Calculated properties

Cs2CuAuH6 [I4/mmm] by DFT-r2SCAN => mean atomic volume 18 Å³ per atom
CaCoF6 [R-3], element: Li by r²SCAN+U => average Li binding energy at interstitial sites 5.88 eV atom⁻¹, average Li intercalation voltage 5.88 V, volumetric strain ΔV/V0 due to filling with Li 10.5 %, lithium atoms accommodated per host formula unit 1, decomposition energy after filling with lithium (negative if stable) 40 meV/atom
UVB4 [Cmmm] by DFT-r2SCAN => density 9.15 g/cm^3, energy relative to the most stable decomposition products 37 meV/atom, atomization energy per atom 6.52 eV atom⁻¹, total density of states (TDOS) at EF 0.48 per eV per atom
KLi2MnF6 [P-3] by r²SCAN+U (remark: the magnetic order is undecided) => net spin moment 0.4 μB per atom